Simulation summary

Formula & Symmetry & System & Method & Remark & Pair association energy (negative favors association) [eV] \\
\hline
W$_3$AgRh$_8$ & P1 & close dopant pair & r2SCAN+SOC & doubtful: it includes the strain energy of another functional's geometry & -0.123 \\